HSE06 hybrid DFT gives cubic Li2S (under +4.5% shear between [110] and [001]) a theoretical minimum vertical band gap of 5.331 eV.

GW (G0W0 from PBE) predicts that zinc-blende GaAs (F-43m) (at 1.5 GPa) has a theoretical minimum vertical band gap of 1.167 eV. Measurements on GaAs (F-43m) at ambient pressure find a band gap of 1.43 eV (bulk).